Relaxed structures from a DFT study of Ru(Me-amd)2(CO)2 adsorbed on Ru(0001) precovered with 15.7 Zn per nm²

They can include metastable forms and reference structures, such as a clean host or a free molecule. Learned potentials proposed many of the starting structures, and made any amorphous part.

A slab (Ru100Zn25), relaxed in rev-vdW-DF2 with the first 50 atoms held:
125
Lattice="13.5531 0 0 -6.7765 11.7373 0 0 0 22.5" pbc="T T F"
Ru 0 1.565 6
Ru 2.711 1.565 6
Ru 5.421 1.565 6
Ru 8.132 1.565 6
Ru 10.842 1.565 6
Ru -1.355 3.912 6
Ru 1.355 3.912 6
Ru 4.066 3.912 6
Ru 6.777 3.912 6
Ru 9.487 3.912 6
Ru -2.711 6.26 6
Ru 0 6.26 6
Ru 2.711 6.26 6
Ru 5.421 6.26 6
Ru 8.132 6.26 6
Ru -4.066 8.607 6
Ru -1.355 8.607 6
Ru 1.355 8.607 6
Ru 4.066 8.607 6
Ru 6.776 8.607 6
Ru -5.421 10.955 6
Ru -2.711 10.955 6
Ru 0 10.955 6
Ru 2.711 10.955 6
Ru 5.421 10.955 6
Ru 1.355 0.782 8.138
Ru 4.066 0.782 8.138
Ru 6.777 0.782 8.138
Ru 9.487 0.782 8.138
Ru 12.198 0.782 8.138
Ru 0 3.13 8.138
Ru 2.711 3.13 8.138
Ru 5.421 3.13 8.138
Ru 8.132 3.13 8.138
Ru 10.843 3.13 8.138
Ru -1.355 5.477 8.138
Ru 1.355 5.477 8.138
Ru 4.066 5.477 8.138
Ru 6.777 5.477 8.138
Ru 9.487 5.477 8.138
Ru -2.711 7.825 8.138
Ru 0 7.825 8.138
Ru 2.711 7.825 8.138
Ru 5.421 7.825 8.138
Ru 8.132 7.825 8.138
Ru -4.066 10.172 8.138
Ru -1.355 10.172 8.138
Ru 1.355 10.172 8.138
Ru 4.066 10.172 8.138
Ru 6.777 10.172 8.138
Ru -0.001 1.564 10.264
Ru 2.71 1.564 10.264
Ru 5.421 1.564 10.264
Ru 8.131 1.564 10.264
Ru 10.842 1.564 10.264
Ru -1.356 3.911 10.264
Ru 1.355 3.911 10.264
Ru 4.065 3.911 10.264
Ru 6.776 3.911 10.264
Ru 9.486 3.911 10.264
Ru -2.711 6.259 10.263
Ru -0.001 6.259 10.264
Ru 2.71 6.259 10.264
Ru 5.421 6.259 10.264
Ru 8.131 6.259 10.264
Ru -4.066 8.606 10.264
Ru -1.356 8.606 10.263
Ru 1.355 8.606 10.264
Ru 4.065 8.606 10.264
Ru 6.776 8.606 10.264
Ru -5.422 10.954 10.264
Ru -2.711 10.954 10.264
Ru 0 10.954 10.264
Ru 2.71 10.954 10.264
Ru 5.421 10.954 10.264
Ru 1.356 0.781 12.362
Ru 4.067 0.781 12.362
Ru 6.777 0.781 12.362
Ru 9.488 0.781 12.362
Ru 12.199 0.781 12.362
Ru 0.001 3.128 12.362
Ru 2.712 3.128 12.362
Ru 5.422 3.128 12.362
Ru 8.133 3.128 12.362
Ru 10.843 3.128 12.362
Ru -1.354 5.476 12.362
Ru 1.356 5.476 12.362
Ru 4.067 5.476 12.362
Ru 6.777 5.476 12.362
Ru 9.488 5.476 12.362
Ru -2.71 7.823 12.362
Ru 0.001 7.824 12.362
Ru 2.712 7.823 12.362
Ru 5.422 7.823 12.362
Ru 8.133 7.823 12.362
Ru -4.065 10.171 12.362
Ru -1.354 10.171 12.362
Ru 1.356 10.171 12.362
Ru 4.067 10.171 12.362
Ru 6.777 10.171 12.362
Zn -0.001 1.565 14.556
Zn 2.71 1.565 14.556
Zn 5.42 1.565 14.556
Zn 8.131 1.565 14.556
Zn 10.841 1.565 14.556
Zn -1.356 3.912 14.556
Zn 1.354 3.912 14.556
Zn 4.065 3.912 14.556
Zn 6.775 3.912 14.556
Zn 9.486 3.912 14.556
Zn -2.712 6.259 14.555
Zn 0 6.26 14.556
Zn 2.71 6.26 14.556
Zn 5.42 6.26 14.556
Zn 8.131 6.26 14.556
Zn -4.068 8.608 14.556
Zn -1.356 8.607 14.554
Zn 1.354 8.607 14.556
Zn 4.065 8.607 14.556
Zn 6.775 8.607 14.556
Zn -5.422 10.955 14.556
Zn -2.712 10.955 14.556
Zn -0.001 10.955 14.556
Zn 2.71 10.955 14.556
Zn 5.42 10.954 14.556

A slab (Ru100Zn25), relaxed in rev-vdW-DF2 with the first 50 atoms held:
125
Lattice="13.5531 0 0 -6.7765 11.7373 0 0 0 22.5" pbc="T T F"
Ru 0 1.565 6
Ru 2.711 1.565 6
Ru 5.421 1.565 6
Ru 8.132 1.565 6
Ru 10.842 1.565 6
Ru -1.355 3.912 6
Ru 1.355 3.912 6
Ru 4.066 3.912 6
Ru 6.777 3.912 6
Ru 9.487 3.912 6
Ru -2.711 6.26 6
Ru 0 6.26 6
Ru 2.711 6.26 6
Ru 5.421 6.26 6
Ru 8.132 6.26 6
Ru -4.066 8.607 6
Ru -1.355 8.607 6
Ru 1.355 8.607 6
Ru 4.066 8.607 6
Ru 6.776 8.607 6
Ru -5.421 10.955 6
Ru -2.711 10.955 6
Ru 0 10.955 6
Ru 2.711 10.955 6
Ru 5.421 10.955 6
Ru 1.355 0.782 8.138
Ru 4.066 0.782 8.138
Ru 6.777 0.782 8.138
Ru 9.487 0.782 8.138
Ru 12.198 0.782 8.138
Ru 0 3.13 8.138
Ru 2.711 3.13 8.138
Ru 5.421 3.13 8.138
Ru 8.132 3.13 8.138
Ru 10.843 3.13 8.138
Ru -1.355 5.477 8.138
Ru 1.355 5.477 8.138
Ru 4.066 5.477 8.138
Ru 6.777 5.477 8.138
Ru 9.487 5.477 8.138
Ru -2.711 7.825 8.138
Ru 0 7.825 8.138
Ru 2.711 7.825 8.138
Ru 5.421 7.825 8.138
Ru 8.132 7.825 8.138
Ru -4.066 10.172 8.138
Ru -1.355 10.172 8.138
Ru 1.355 10.172 8.138
Ru 4.066 10.172 8.138
Ru 6.777 10.172 8.138
Ru 0 1.564 10.261
Ru 2.71 1.563 10.261
Ru 5.421 1.564 10.261
Ru 8.131 1.564 10.261
Ru 10.842 1.564 10.261
Ru -1.356 3.911 10.261
Ru 1.355 3.911 10.261
Ru 4.066 3.911 10.261
Ru 6.776 3.911 10.261
Ru 9.487 3.911 10.261
Ru -2.711 6.258 10.261
Ru 0 6.258 10.261
Ru 2.71 6.259 10.261
Ru 5.421 6.258 10.261
Ru 8.132 6.258 10.261
Ru -4.066 8.606 10.261
Ru -1.356 8.606 10.261
Ru 1.355 8.606 10.261
Ru 4.065 8.606 10.261
Ru 6.776 8.606 10.261
Ru -5.422 10.953 10.261
Ru -2.711 10.953 10.261
Ru 0 10.953 10.261
Ru 2.71 10.953 10.261
Ru 5.421 10.953 10.261
Ru 1.357 0.781 12.366
Ru 4.068 0.781 12.367
Ru 6.778 0.78 12.367
Ru 9.489 0.781 12.366
Ru 12.2 0.781 12.366
Ru 0.002 3.128 12.366
Ru 2.713 3.128 12.366
Ru 5.423 3.128 12.367
Ru 8.134 3.128 12.366
Ru 10.844 3.128 12.366
Ru -1.353 5.476 12.367
Ru 1.357 5.476 12.367
Ru 4.068 5.476 12.366
Ru 6.778 5.476 12.366
Ru 9.489 5.476 12.366
Ru -2.709 7.823 12.366
Ru 0.002 7.823 12.367
Ru 2.713 7.823 12.367
Ru 5.423 7.823 12.366
Ru 8.133 7.823 12.366
Ru -4.064 10.171 12.367
Ru -1.353 10.171 12.366
Ru 1.357 10.171 12.366
Ru 4.068 10.171 12.366
Ru 6.778 10.17 12.366
Zn 0 -0.001 14.563
Zn 5.421 -0.001 14.563
Zn 8.131 -0.001 14.563
Zn 10.842 0 14.563
Zn -1.356 2.346 14.563
Zn 1.355 2.346 14.563
Zn 4.065 2.346 14.563
Zn 6.777 2.346 14.563
Zn 9.487 2.347 14.563
Zn -2.711 4.694 14.563
Zn -0.001 4.694 14.563
Zn 2.71 4.694 14.562
Zn 5.422 4.693 14.562
Zn 8.132 4.694 14.563
Zn -4.066 7.042 14.563
Zn -1.356 7.042 14.563
Zn 1.354 7.042 14.562
Zn 4.066 7.042 14.563
Zn 6.777 7.041 14.563
Zn -5.421 9.389 14.563
Zn -2.711 9.389 14.563
Zn -0.001 9.389 14.563
Zn 2.71 9.39 14.562
Zn 5.421 9.389 14.563
Zn -4.066 11.736 14.563

A slab (C10H18N4O2Ru101Zn25), relaxed in rev-vdW-DF2 with the first 50 atoms held:
160
Lattice="13.5531 0 0 -6.7765 11.7373 0 0 0 30" pbc="T T F"
Ru 0 1.565 6
Ru 2.711 1.565 6
Ru 5.421 1.565 6
Ru 8.132 1.565 6
Ru 10.842 1.565 6
Ru -1.355 3.912 6
Ru 1.355 3.912 6
Ru 4.066 3.912 6
Ru 6.777 3.912 6
Ru 9.487 3.912 6
Ru -2.711 6.26 6
Ru 0 6.26 6
Ru 2.711 6.26 6
Ru 5.421 6.26 6
Ru 8.132 6.26 6
Ru -4.066 8.607 6
Ru -1.355 8.607 6
Ru 1.355 8.607 6
Ru 4.066 8.607 6
Ru 6.776 8.607 6
Ru -5.421 10.955 6
Ru -2.711 10.955 6
Ru 0 10.955 6
Ru 2.711 10.955 6
Ru 5.421 10.955 6
Ru 1.355 0.782 8.138
Ru 4.066 0.782 8.138
Ru 6.777 0.782 8.138
Ru 9.487 0.782 8.138
Ru 12.198 0.782 8.138
Ru 0 3.13 8.138
Ru 2.711 3.13 8.138
Ru 5.421 3.13 8.138
Ru 8.132 3.13 8.138
Ru 10.843 3.13 8.138
Ru -1.355 5.477 8.138
Ru 1.355 5.477 8.138
Ru 4.066 5.477 8.138
Ru 6.777 5.477 8.138
Ru 9.487 5.477 8.138
Ru -2.711 7.825 8.138
Ru 0 7.825 8.138
Ru 2.711 7.825 8.138
Ru 5.421 7.825 8.138
Ru 8.132 7.825 8.138
Ru -4.066 10.172 8.138
Ru -1.355 10.172 8.138
Ru 1.355 10.172 8.138
Ru 4.066 10.172 8.138
Ru 6.777 10.172 8.138
Ru -0.001 1.565 10.263
Ru 2.71 1.566 10.263
Ru 5.42 1.566 10.263
Ru 8.131 1.566 10.263
Ru 10.842 1.566 10.263
Ru -1.356 3.913 10.263
Ru 1.354 3.913 10.263
Ru 4.065 3.913 10.263
Ru 6.776 3.913 10.263
Ru 9.486 3.913 10.263
Ru -2.712 6.26 10.263
Ru -0.001 6.26 10.264
Ru 2.71 6.26 10.263
Ru 5.42 6.26 10.263
Ru 8.131 6.26 10.262
Ru -4.067 8.608 10.263
Ru -1.356 8.608 10.262
Ru 1.354 8.607 10.263
Ru 4.065 8.608 10.262
Ru 6.775 8.608 10.262
Ru -5.422 10.955 10.263
Ru -2.711 10.955 10.263
Ru -0.001 10.955 10.262
Ru 2.71 10.955 10.263
Ru 5.42 10.956 10.262
Ru 1.355 0.783 12.361
Ru 4.066 0.783 12.361
Ru 6.777 0.784 12.36
Ru 9.488 0.782 12.362
Ru 12.198 0.782 12.363
Ru 0 3.13 12.363
Ru 2.711 3.13 12.362
Ru 5.422 3.13 12.362
Ru 8.132 3.13 12.362
Ru 10.842 3.13 12.363
Ru -1.356 5.477 12.362
Ru 1.356 5.477 12.362
Ru 4.066 5.477 12.363
Ru 6.777 5.476 12.362
Ru 9.488 5.477 12.361
Ru -2.71 7.823 12.36
Ru 0 7.825 12.363
Ru 2.712 7.824 12.361
Ru 5.421 7.825 12.362
Ru 8.13 7.824 12.36
Ru -4.066 10.174 12.362
Ru -1.356 10.171 12.362
Ru 1.357 10.172 12.36
Ru 4.067 10.172 12.362
Ru 6.776 10.172 12.36
Zn -4.069 8.605 14.541
Zn 1.361 8.607 14.549
Zn -5.428 10.956 14.55
Zn 0.002 10.958 14.539
Zn -0.001 1.565 14.556
Zn 2.709 1.566 14.555
Zn 5.42 1.567 14.555
Zn 8.132 1.568 14.553
Zn 10.841 1.565 14.556
Zn -1.357 3.913 14.556
Zn 1.355 3.913 14.555
Zn 4.066 3.912 14.555
Zn 6.776 3.912 14.557
Zn 9.486 3.913 14.557
Zn -2.712 6.258 14.556
Zn 0 6.258 14.553
Zn 2.709 6.261 14.556
Zn 5.421 6.261 14.556
Zn 8.13 6.258 14.552
Zn -1.361 8.605 14.554
Zn 4.066 8.608 14.556
Zn 6.775 8.609 14.552
Zn -2.708 10.959 14.554
Zn 2.711 10.955 14.554
Zn 5.42 10.955 14.556
H -1.184 8.749 17.314
H -2.902 10.661 17.366
H 6.822 0.206 17.579
H 0.569 8.74 17.63
H 8.286 8.606 17.673
H -4.656 10.628 17.677
H 9.22 7.1 17.778
H 1.318 10.742 17.875
C -0.415 8.589 18.109
C -3.673 10.755 18.166
H -0.486 7.533 18.411
C 8.733 7.89 18.373
C 0.632 11.443 18.369
H 3.161 0.052 18.541
H 8.007 0.473 18.877
H 7.922 7.42 18.949
N -0.612 9.434 19.247
N -3.459 9.838 19.243
C -3.836 8.558 19.286
C -0.269 10.724 19.327
H 9.61 5.99 20.015
H 6.711 1.48 20.248
N -3.2 7.949 20.285
N -0.877 11.269 20.378
C -3.468 6.626 20.78
Ru -2.041 9.597 20.818
C 6.036 0.874 20.872
H 5.055 1.377 20.896
H -2.527 6.145 21.085
H 9.425 6.649 21.667
H 6.426 0.872 21.904
C -0.883 8.922 22.119
C -3.211 10.213 22.138
O -0.182 8.451 22.913
O -3.918 10.653 22.945

A slab (C10H18N4O2Ru101Zn25), relaxed in rev-vdW-DF2 with the first 50 atoms held:
160
Lattice="13.5531 0 0 -6.7765 11.7373 0 0 0 30" pbc="T T F"
Ru 0 1.565 6
Ru 2.711 1.565 6
Ru 5.421 1.565 6
Ru 8.132 1.565 6
Ru 10.842 1.565 6
Ru -1.355 3.912 6
Ru 1.355 3.912 6
Ru 4.066 3.912 6
Ru 6.777 3.912 6
Ru 9.487 3.912 6
Ru -2.711 6.26 6
Ru 0 6.26 6
Ru 2.711 6.26 6
Ru 5.421 6.26 6
Ru 8.132 6.26 6
Ru -4.066 8.607 6
Ru -1.355 8.607 6
Ru 1.355 8.607 6
Ru 4.066 8.607 6
Ru 6.776 8.607 6
Ru -5.421 10.955 6
Ru -2.711 10.955 6
Ru 0 10.955 6
Ru 2.711 10.955 6
Ru 5.421 10.955 6
Ru 1.355 0.782 8.138
Ru 4.066 0.782 8.138
Ru 6.777 0.782 8.138
Ru 9.487 0.782 8.138
Ru 12.198 0.782 8.138
Ru 0 3.13 8.138
Ru 2.711 3.13 8.138
Ru 5.421 3.13 8.138
Ru 8.132 3.13 8.138
Ru 10.843 3.13 8.138
Ru -1.355 5.477 8.138
Ru 1.355 5.477 8.138
Ru 4.066 5.477 8.138
Ru 6.777 5.477 8.138
Ru 9.487 5.477 8.138
Ru -2.711 7.825 8.138
Ru 0 7.825 8.138
Ru 2.711 7.825 8.138
Ru 5.421 7.825 8.138
Ru 8.132 7.825 8.138
Ru -4.066 10.172 8.138
Ru -1.355 10.172 8.138
Ru 1.355 10.172 8.138
Ru 4.066 10.172 8.138
Ru 6.777 10.172 8.138
Ru -0.001 1.566 10.263
Ru 2.709 1.565 10.262
Ru 5.42 1.566 10.262
Ru 8.131 1.565 10.263
Ru 10.841 1.565 10.264
Ru -1.356 3.913 10.264
Ru 1.354 3.913 10.264
Ru 4.065 3.913 10.262
Ru 6.776 3.913 10.264
Ru 9.486 3.913 10.264
Ru -2.711 6.261 10.262
Ru -0.001 6.261 10.263
Ru 2.709 6.261 10.262
Ru 5.42 6.261 10.261
Ru 8.131 6.261 10.263
Ru -4.067 8.608 10.263
Ru -1.356 8.608 10.263
Ru 1.354 8.608 10.263
Ru 4.065 8.608 10.264
Ru 6.776 8.608 10.263
Ru -5.422 10.955 10.262
Ru -2.712 10.955 10.263
Ru -0.001 10.955 10.262
Ru 2.71 10.955 10.265
Ru 5.42 10.956 10.263
Ru 1.356 0.781 12.361
Ru 4.064 0.781 12.359
Ru 6.776 0.78 12.357
Ru 9.486 0.781 12.365
Ru 12.2 0.781 12.363
Ru 0.001 3.13 12.362
Ru 2.71 3.13 12.36
Ru 5.422 3.131 12.363
Ru 8.132 3.131 12.36
Ru 10.843 3.132 12.364
Ru -1.355 5.479 12.362
Ru 1.356 5.477 12.363
Ru 4.066 5.479 12.358
Ru 6.778 5.479 12.361
Ru 9.488 5.48 12.36
Ru -2.711 7.825 12.363
Ru 0 7.825 12.362
Ru 2.711 7.824 12.362
Ru 5.422 7.824 12.362
Ru 8.132 7.825 12.363
Ru -4.066 10.172 12.362
Ru -1.355 10.172 12.363
Ru 1.353 10.171 12.361
Ru 4.067 10.17 12.361
Ru 6.778 10.171 12.362
Zn 5.418 1.559 14.537
Zn 8.121 1.567 14.547
Zn 10.844 1.565 14.545
Zn 4.061 3.92 14.543
Zn 2.708 10.948 14.549
Zn 0.003 1.566 14.554
Zn 2.708 1.565 14.553
Zn -1.353 3.917 14.553
Zn 1.355 3.913 14.557
Zn 6.783 3.916 14.553
Zn 9.485 3.921 14.552
Zn -2.711 6.261 14.557
Zn 0 6.261 14.556
Zn 2.711 6.261 14.556
Zn 5.42 6.26 14.552
Zn 8.132 6.263 14.557
Zn -4.066 8.608 14.557
Zn -1.357 8.607 14.556
Zn 1.355 8.606 14.555
Zn 4.065 8.607 14.557
Zn 6.776 8.606 14.556
Zn -5.422 10.955 14.556
Zn -2.715 10.954 14.556
Zn -0.001 10.955 14.557
Zn 5.422 10.95 14.553
H 5.311 1.847 17.328
H 4.922 3.58 17.392
H -0.113 11.129 17.425
O 10.364 1.589 17.56
H 6.176 5.579 17.563
C 5.35 2.743 17.972
H 1.284 10.368 18.217
C 9.476 1.737 18.299
N 6.709 2.991 18.372
C 0.272 10.76 18.401
C 6.431 5.473 18.629
H -0.37 9.917 18.709
H 4.675 2.556 18.833
C 7.122 4.165 18.875
H 7.054 6.328 18.918
H 5.49 5.526 19.201
N 7.098 0.059 19.393
Ru 8.109 1.881 19.548
H -2.605 11.542 19.47
N 8.186 3.967 19.643
H 10.069 4.905 19.611
H 8.715 5.972 20.073
C 6.098 0.417 20.202
C 9.107 4.947 20.154
C -1.958 11.385 20.349
H -1.756 10.308 20.422
N 6.409 1.562 20.806
C 9.304 1.323 20.866
H 5.11 3.2 21.101
H 9.319 4.747 21.215
H -2.515 11.694 21.24
O 10.033 1.03 21.719
C 5.566 2.356 21.654
H 4.748 1.774 22.107
H 6.162 2.792 22.471

A slab (C10H18N4O2Ru101Zn25), relaxed in rev-vdW-DF2 with the first 50 atoms held:
160
Lattice="13.5531 0 0 -6.7765 11.7373 0 0 0 30" pbc="T T F"
Ru 0 1.565 6
Ru 2.711 1.565 6
Ru 5.421 1.565 6
Ru 8.132 1.565 6
Ru 10.842 1.565 6
Ru -1.355 3.912 6
Ru 1.355 3.912 6
Ru 4.066 3.912 6
Ru 6.777 3.912 6
Ru 9.487 3.912 6
Ru -2.711 6.26 6
Ru 0 6.26 6
Ru 2.711 6.26 6
Ru 5.421 6.26 6
Ru 8.132 6.26 6
Ru -4.066 8.607 6
Ru -1.355 8.607 6
Ru 1.355 8.607 6
Ru 4.066 8.607 6
Ru 6.776 8.607 6
Ru -5.421 10.955 6
Ru -2.711 10.955 6
Ru 0 10.955 6
Ru 2.711 10.955 6
Ru 5.421 10.955 6
Ru 1.355 0.782 8.138
Ru 4.066 0.782 8.138
Ru 6.777 0.782 8.138
Ru 9.487 0.782 8.138
Ru 12.198 0.782 8.138
Ru 0 3.13 8.138
Ru 2.711 3.13 8.138
Ru 5.421 3.13 8.138
Ru 8.132 3.13 8.138
Ru 10.843 3.13 8.138
Ru -1.355 5.477 8.138
Ru 1.355 5.477 8.138
Ru 4.066 5.477 8.138
Ru 6.777 5.477 8.138
Ru 9.487 5.477 8.138
Ru -2.711 7.825 8.138
Ru 0 7.825 8.138
Ru 2.711 7.825 8.138
Ru 5.421 7.825 8.138
Ru 8.132 7.825 8.138
Ru -4.066 10.172 8.138
Ru -1.355 10.172 8.138
Ru 1.355 10.172 8.138
Ru 4.066 10.172 8.138
Ru 6.777 10.172 8.138
Ru -0.001 1.565 10.263
Ru 2.71 1.565 10.262
Ru 5.42 1.565 10.263
Ru 8.131 1.565 10.262
Ru 10.841 1.565 10.262
Ru -1.356 3.913 10.263
Ru 1.355 3.913 10.263
Ru 4.065 3.913 10.262
Ru 6.776 3.913 10.263
Ru 9.486 3.913 10.262
Ru -2.711 6.26 10.263
Ru -0.001 6.261 10.263
Ru 2.709 6.261 10.263
Ru 5.42 6.261 10.263
Ru 8.131 6.261 10.263
Ru -4.067 8.608 10.263
Ru -1.356 8.608 10.263
Ru 1.355 8.608 10.263
Ru 4.065 8.608 10.263
Ru 6.776 8.608 10.263
Ru -5.422 10.955 10.263
Ru -2.711 10.955 10.264
Ru -0.001 10.955 10.263
Ru 2.71 10.955 10.263
Ru 5.42 10.955 10.263
Ru 1.356 0.78 12.36
Ru 4.066 0.782 12.363
Ru 6.778 0.782 12.36
Ru 9.487 0.782 12.362
Ru 12.197 0.781 12.36
Ru 0 3.131 12.363
Ru 2.711 3.129 12.361
Ru 5.423 3.13 12.36
Ru 8.133 3.129 12.361
Ru 10.841 3.129 12.36
Ru -1.356 5.478 12.361
Ru 1.356 5.478 12.362
Ru 4.066 5.479 12.36
Ru 6.777 5.477 12.362
Ru 9.488 5.477 12.363
Ru -2.71 7.824 12.363
Ru 0 7.825 12.362
Ru 2.711 7.825 12.362
Ru 5.422 7.825 12.362
Ru 8.132 7.825 12.363
Ru -4.066 10.172 12.362
Ru -1.354 10.172 12.362
Ru 1.356 10.172 12.363
Ru 4.066 10.172 12.362
Ru 6.777 10.172 12.362
Zn -0.003 1.562 14.542
Zn 5.426 1.564 14.548
Zn -1.361 3.913 14.549
Zn 4.068 3.915 14.542
Zn 2.707 1.561 14.554
Zn 8.131 1.565 14.557
Zn 10.841 1.566 14.553
Zn 1.359 3.914 14.553
Zn 6.779 3.912 14.551
Zn 9.486 3.913 14.557
Zn -2.711 6.26 14.556
Zn -0.002 6.262 14.552
Zn 2.711 6.262 14.557
Zn 5.421 6.262 14.554
Zn 8.131 6.26 14.556
Zn -4.067 8.607 14.556
Zn -1.356 8.608 14.555
Zn 1.355 8.607 14.556
Zn 4.065 8.607 14.556
Zn 6.776 8.608 14.556
Zn -5.422 10.953 14.556
Zn -2.71 10.953 14.553
Zn -0.001 10.956 14.556
Zn 2.711 10.956 14.556
Zn 5.42 10.954 14.554
H 1.353 3.785 17.274
H 2.896 1.707 17.36
H -0.2 0.772 17.628
H 4.63 1.488 17.704
H 5.482 3.426 17.651
H -0.358 4.095 17.664
H 4.79 5.056 17.773
H 12.263 2.152 17.858
C 0.659 4.08 18.098
C 3.631 1.509 18.175
C -0.721 1.378 18.388
C 5.152 4.196 18.359
H 0.922 5.112 18.378
H 3.419 0.499 18.558
H 12.121 0.723 18.908
H 6.027 4.532 18.936
N 3.537 2.459 19.242
N 0.763 3.228 19.242
C 0.26 1.993 19.341
C 4.081 3.678 19.271
H 4.517 6.225 19.97
N 3.527 4.381 20.259
H 6.499 11.308 20.306
N 0.792 1.391 20.401
C 3.983 5.654 20.748
Ru 2.164 2.906 20.815
C 0.505 0.073 20.895
H -5.367 11.179 20.865
H 3.123 6.254 21.079
H 4.659 5.54 21.616
H 0.173 0.116 21.946
C 3.249 2.164 22.143
C 1.108 3.746 22.105
O 0.478 4.317 22.892
O 3.896 1.65 22.955

A slab (C10H18N4O2Ru101Zn25), relaxed in rev-vdW-DF2 with the first 50 atoms held:
160
Lattice="13.5531 0 0 -6.7765 11.7373 0 0 0 30" pbc="T T F"
Ru 0 1.565 6
Ru 2.711 1.565 6
Ru 5.421 1.565 6
Ru 8.132 1.565 6
Ru 10.842 1.565 6
Ru -1.355 3.912 6
Ru 1.355 3.912 6
Ru 4.066 3.912 6
Ru 6.777 3.912 6
Ru 9.487 3.912 6
Ru -2.711 6.26 6
Ru 0 6.26 6
Ru 2.711 6.26 6
Ru 5.421 6.26 6
Ru 8.132 6.26 6
Ru -4.066 8.607 6
Ru -1.355 8.607 6
Ru 1.355 8.607 6
Ru 4.066 8.607 6
Ru 6.776 8.607 6
Ru -5.421 10.955 6
Ru -2.711 10.955 6
Ru 0 10.955 6
Ru 2.711 10.955 6
Ru 5.421 10.955 6
Ru 1.355 0.782 8.138
Ru 4.066 0.782 8.138
Ru 6.777 0.782 8.138
Ru 9.487 0.782 8.138
Ru 12.198 0.782 8.138
Ru 0 3.13 8.138
Ru 2.711 3.13 8.138
Ru 5.421 3.13 8.138
Ru 8.132 3.13 8.138
Ru 10.843 3.13 8.138
Ru -1.355 5.477 8.138
Ru 1.355 5.477 8.138
Ru 4.066 5.477 8.138
Ru 6.777 5.477 8.138
Ru 9.487 5.477 8.138
Ru -2.711 7.825 8.138
Ru 0 7.825 8.138
Ru 2.711 7.825 8.138
Ru 5.421 7.825 8.138
Ru 8.132 7.825 8.138
Ru -4.066 10.172 8.138
Ru -1.355 10.172 8.138
Ru 1.355 10.172 8.138
Ru 4.066 10.172 8.138
Ru 6.777 10.172 8.138
Ru -0.001 1.565 10.263
Ru 2.71 1.565 10.263
Ru 5.421 1.565 10.262
Ru 8.131 1.565 10.262
Ru 10.841 1.566 10.264
Ru -1.356 3.913 10.264
Ru 1.354 3.913 10.264
Ru 4.065 3.913 10.262
Ru 6.776 3.913 10.262
Ru 9.487 3.913 10.264
Ru -2.711 6.26 10.263
Ru -0.001 6.26 10.265
Ru 2.709 6.26 10.263
Ru 5.42 6.261 10.262
Ru 8.132 6.26 10.264
Ru -4.067 8.608 10.262
Ru -1.356 8.608 10.262
Ru 1.355 8.608 10.263
Ru 4.066 8.608 10.262
Ru 6.776 8.608 10.262
Ru -5.422 10.955 10.262
Ru -2.711 10.955 10.263
Ru -0.001 10.955 10.263
Ru 2.71 10.955 10.263
Ru 5.42 10.956 10.264
Ru 1.356 0.78 12.36
Ru 4.067 0.781 12.361
Ru 6.777 0.781 12.362
Ru 9.486 0.781 12.361
Ru 12.199 0.78 12.361
Ru 0.003 3.128 12.364
Ru 2.71 3.129 12.361
Ru 5.425 3.128 12.358
Ru 8.13 3.128 12.359
Ru 10.842 3.128 12.366
Ru -1.354 5.479 12.364
Ru 1.357 5.477 12.361
Ru 4.067 5.479 12.361
Ru 6.778 5.477 12.361
Ru 9.486 5.479 12.361
Ru -2.71 7.827 12.36
Ru 0.001 7.826 12.362
Ru 2.711 7.826 12.361
Ru 5.422 7.825 12.361
Ru 8.133 7.825 12.363
Ru -4.066 10.172 12.362
Ru -1.355 10.172 12.362
Ru 1.356 10.172 12.362
Ru 4.067 10.171 12.363
Ru 6.778 10.172 12.363
Zn 2.708 1.563 14.549
Zn -1.352 3.912 14.543
Zn 4.074 3.909 14.534
Zn 9.476 3.913 14.546
Zn -2.714 6.269 14.55
Zn 2.71 6.263 14.549
Zn 0.003 1.558 14.555
Zn 5.422 1.562 14.552
Zn 8.13 1.565 14.555
Zn 10.839 1.557 14.55
Zn 1.359 3.91 14.56
Zn 6.777 3.912 14.555
Zn 0.004 6.264 14.551
Zn 5.423 6.264 14.553
Zn 8.13 6.261 14.556
Zn -4.066 8.61 14.556
Zn -1.356 8.607 14.557
Zn 1.355 8.61 14.556
Zn 4.066 8.606 14.557
Zn 6.776 8.608 14.556
Zn -5.421 10.954 14.557
Zn -2.71 10.954 14.554
Zn -0.001 10.954 14.557
Zn 2.709 10.953 14.556
Zn 5.422 10.954 14.558
H 4.063 3.645 17.278
O -1.632 3.978 17.476
H 3.206 5.18 17.504
H 1.249 7.046 17.642
H 3.976 1.577 17.813
H 2.679 0.37 17.895
C 3.451 4.225 17.994
C -0.764 3.994 18.253
C 3.163 1.195 18.441
N 2.234 3.548 18.354
H -0.301 7.347 18.457
C 0.78 7.234 18.631
C 2.168 2.272 18.761
H 4.095 4.454 18.867
H 1.167 8.197 19.005
H 13.212 0.562 19.27
H 3.6 0.775 19.36
N 1.083 2.099 19.507
Ru 0.555 4.121 19.551
N 1.013 6.159 19.557
H 3.842 7.109 19.81
H 1.258 0.022 19.855
C 0.519 0.838 19.908
C 2.065 6.032 20.369
C 3.084 7.105 20.611
H 2.612 8.096 20.626
H 0.153 0.902 20.944
C -0.778 4.216 20.853
N 2.075 4.804 20.887
H 3.763 3.55 21.061
H 3.603 6.955 21.566
O -1.582 4.224 21.689
C 3.116 4.207 21.674
H 3.766 4.955 22.156
H 2.677 3.579 22.466
